Calculated properties

r²SCAN gives ordered Cd₀.₂₅Zn₀.₇₅S₀.₇₅Te₀.₂₅ [P3m1] a wavenumber of the lowest-lying optical phonon at the Brillouin zone centre (negative if imaginary) of 27.24 1/cm, a mean κ_lat (T = 300 K) of 3.125 W m-1 K-1, a κ_L perpendicular to c at room temperature of 3.781 W m-1 K-1, a lattice thermal conductivity in the c direction at room temperature of 1.814 W m-1 K-1 and a κ_l,avg (300 K, no isotope scattering) of 3.189 W m-1 K-1.